Aluminum substituting for tin in BaF6Sn in R-3 (growth conditions most conducive to defect formation) was studied in r²SCAN with HSE06 band edges (remark: further charges may be stable), where its formation energy at the VBM for charge state 0 equals 0.70 eV. Sulfur substituting for nitrogen in C2H9BKN in P21/c (Δμ from equilibrium with the host's decomposition products) was studied in r²SCAN+rVV10 with HSE06 band edges, where its formation energy at the VBM for charge state +1 equals 0.88 eV. Within r²SCAN with HSE06 band edges, the boron self-interstitial in B2CsNbO6 in Pmn21 (growth conditions most conducive to defect formation) is found to have a formation energy at the VBM for charge state +3 of -8.70 eV, a formation energy at the VBM for charge state +2 of -5.58 eV and a formation energy at the VBM for charge state -1 of 8.14 eV. A hafnium-on-strontium antisite in K2NiF4-type HfO4Sr2 (growth conditions most conducive to defect formation) was studied in r²SCAN with HSE06 band edges (remark: further charges may be stable; The perfect crystal gains by a distortion that a defect or a carrier set off in another calculation, so it is probably unstable at 0 K, and these numbers are for the undistorted form; From another starting structure this defect rearranged the whole cell, so a lower form exists, its energies are upper limits, and its levels may be wrong), where its formation energy at the VBM for charge state +1 equals -1.74 eV.